DFT results

Calculations on the gas-phase reaction WCl5 + Si(CH3)(OSiH3)3 → W(CH3)Cl4 + SiCl(OSiH3)3 (second reactant: a molecular model of a methyl; surface modeled: a low-k organosilicate) with transition-state theory with Eckart tunneling on r2SCAN-D4//ωB97X-D3(BJ) (remark: not checked against measurements; strong spin-orbit coupling is left out) yield a log₁₀ of the rate coefficient in cm³ molecule⁻¹ s⁻¹ at 100 °C in the high-pressure limit of -38.5, a log₁₀ of the rate coefficient in cm³ molecule⁻¹ s⁻¹ at 200 °C in the high-pressure limit of -33.8, a log₁₀ of the rate coefficient in cm³ molecule⁻¹ s⁻¹ at 300 °C in the high-pressure limit of -30.8 and a log₁₀ of the rate coefficient in cm³ molecule⁻¹ s⁻¹ at 400 °C in the high-pressure limit of -28.6.
Calculations on the gas-phase reaction Hf(CH3O)3Cp + Si(OH)(CH3)(OSiH3)2 → Hf(OSi(CH3)(OSiH3)2)(CH3O)2Cp + CH3OH (second reactant: a molecular model of a silanol beside a methyl; surface modeled: a low-k organosilicate) with transition-state theory with Eckart tunneling on r2SCAN-D4//ωB97X-D3(BJ) (remark: not checked against measurements; overstated, as the saddle lies below the reactants) yield a log₁₀ of the rate coefficient in cm³ molecule⁻¹ s⁻¹ at 100 °C in the high-pressure limit of -12.9, a log₁₀ of the rate coefficient in cm³ molecule⁻¹ s⁻¹ at 200 °C in the high-pressure limit of -14.1, a log₁₀ of the rate coefficient in cm³ molecule⁻¹ s⁻¹ at 300 °C in the high-pressure limit of -14.9 and a log₁₀ of the rate coefficient in cm³ molecule⁻¹ s⁻¹ at 400 °C in the high-pressure limit of -15.4.